Simulation summary

[DD-r²SCANH] MgPbO₂ in Pnma, at 8 GPa: theoretical direct band gap = 3.342 eV
[r²SCAN+rVV10] CdCN₂ (cadmium cyanamide) in R3̄m, +3% shear strain between [0001] and [11-20]: theoretical energy gap = 2.65 eV
[HSE] SrBa₂H₃O₃Br₃ in R3, +2% uniaxial strain along [11-20]: theoretical energy gap = 5.47 eV
[r²SCAN] PbLi₂GeS₃Se in Cm, +2% biaxial strain in the (010) plane, other dimensions held: E_strain = 4.245 meV per atom, average in-plane stress (tensile positive) = 1.445 GPa
[HSE] CuPt₃ in I4/mmm: D(E) averaged from about 0.2 eV below to about 0.2 eV above EF = 0.925 states/eV per atom, Fermi velocity averaged over the Fermi surface = 3.217 10⁵ m/s
[rev-vdW-DF2] ZrScLa₂P₄ in P2/m (remark: doubtful: it includes the strain energy of another functional's geometry): formation energy per atom = -1.54 eV per atom
[PET-MAD-S 1.6+D3(BJ) (machine-learned potential)] TiSiO₄ (titanium orthosilicate) in Pnc2: cell volume per atom = 8.8 Å3/atom
[r²SCAN] SrAg2Ga in R-3m, +0.8% uniaxial strain along [1-100]: D(E) averaged from about 0.2 eV below to about 0.2 eV above EF = 0.469 states/eV per atom, Fermi velocity averaged over the Fermi surface = 7.036 10⁵ m/s, E_strain = 0.322 meV per atom, longitudinal stress in uniaxial tension (+) or compression (−) = 0.624 GPa
[PET-OMat-S (machine-learned potential)] InCuNiHf in F4̄3m: cell volume per atom = 15.8 Å3/atom
[GGA-PBEsol] PdKRbBr₄ in Pmmm, +3.38% shear strain between [001] and [100] (remark: without LO-TO splitting): maximum zone-center phonon frequency (no LO-TO splitting) = 257 cm^-1
[GGA-PBEsol] Ti2NiAg in P4/mmm: formation energy per atom = -0.16 eV per atom
[r²SCAN-L] V₂ScN₂ in Immm (remark: doubtful: it includes the strain energy of another functional's geometry): formation energy per atom = -1.34 eV per atom